Simulation summary

Task: estimate the ωB97M-V//ωB97X-D3(BJ) result for the gas-phase dissociation Hf(OMe)4(PH3)⁻ → Hf(OMe)3(PH3)⁻ (as loosely held pieces) + OCH3 (remark: not checked against measurements; the ion is at best metastable).
Answer: dissociation energy (T = 0 K) 4.16 eV